First-principles data

rev-vdW-DF2 run on bond scission of adsorbed CH2CH2OH that gives CHCH2OH* and H* on cobalt (0001) (remark: not checked against measurements) finished: ΔEr (each adsorbed species calculated separately) = -0.20 eV